Q: What does HISS + one-dimensional multiphonon theory with HSE06 coupling give for Sc_Si in sinoite (Si₂N₂O) (net spin 2 μB at charge +1 and 1 μB at charge 0) (remark: near or past the s-wave limit, so it only shows fast capture; such values missed their lab check badly, and real capture can be far faster)?
A: The σp (direct multiphonon, 300 K, q = 0) is 8.5e-15 cm².